Computed values

Within HSE06 hybrid DFT, the (112̄0) face of PtPd (space group P6̄m2) (9.5-Å-thick slab) is found to have a work function φ of 5.22 eV.